Crystal  Symmetry  Functional  Result
hexagonal K₂S₂ (potassium sulfide)  P6̄2m  HSE06  calculated band gap E_g 2.6 eV
monoclinic KVTe₂ (potassium vanadium telluride)  P2₁/m  PBE  ΔE_f -0.6 eV atom⁻¹